Simulation summary

Formula; Symmetry; Case; Functional; Remark; Result
Al4AuPt3Y2; P-4m2; neutral interstitial Au (Au_i), 30 atoms per supercell, pure elements as reference; DFT-LDA; doubtful: it includes the strain energy of another functional's geometry; E_form 0.7 eV
TiVLiSe4; Cm; (010)-oriented surface, 3.5 Å slab; r2SCAN meta-GGA; -; E_vac − E_CBM 5.1 eV
Zn6Ru; Fm-3m; Cu replacing Zn (Cu_Zn), 1/24 substitution; r2SCAN meta-GGA; -; mean density of states in a window of roughly ±0.4 eV centred on E_F 0.324 states/eV per atom
Mn2FePd3Ni6; Amm2; neutral Ni vacancy (next to 2 Fe, 2 Mn, 4 Ni and 4 Pd), 24-atom cell, from the pure elements; r²SCAN+rVV10; doubtful: it includes the strain energy of another functional's geometry; E_form 1.9 eV
Cu2PdPt; -; (110)-oriented film, ca. 8 Å thick, outermost copper exchanged for gold; HSE06 hybrid DFT; -; calculated bandgap 0.0 eV
AuCs3O; P6_3/mmc; (10-10)-oriented surface, 20.1 Å slab; HSE06 hybrid DFT; -; calculated bandgap 2.4 eV
ordered In0.875Ga0.125As; I-4m2; -; DFT (PBEsol); -; "unit-cell edge length a 8.557 Å; lattice parameter c 12.04 Å"
Mo5S7SeTe2; Cm; -; r²SCAN+rVV10+SOC; -; calculated minimum direct band gap 1.368 eV
AlCuNi; Cmcm; (001)-oriented surface, 7.6 Å slab; HSE12s; -; mean density of states in a window of roughly ±0.2 eV centred on E_F 0.313 states/eV per atom
As4Sb4TeSe5; P2/m; -; rVV10; -; E_mix (ref. As2Sb2Te3 and As2Sb2Se3, both R-3m) 14.60 meV per atom
pyrochlore Hf2Eu2O7; -; neutral vacant Eu site (Va_Eu), periodic cell with 44 atoms; DFT (PBEsol); -; "mean outward displacement of first-shell atoms from the defect site 0.237 Å; largest host-atom relaxation distance 0.391 Å"
L12 TiIr3; Pm-3m; Ni substituting for Ir, 1 in 24; r2SCAN meta-GGA; -; mean density of states in a window of roughly ±0.4 eV centred on E_F 0.694 states/eV per atom